vdW-DF-C09 run on Na2MnSnI6 [R3] finished: average volume per atom = 36 Å3/atom
MACE-MPA-0 (machine-learned potential) run on CaRuCoSi2 [I-4m2] finished: average volume per atom = 16 Å3/atom
PET-OMat-S (machine-learned potential) run on K3P [P63/mmc] finished: average volume per atom = 36 Å3/atom
hybrid DFT (HSE06) run on ordered Ba0.5Sr0.5Mg [P4/mmm] finished: average volume per atom = 40 Å3/atom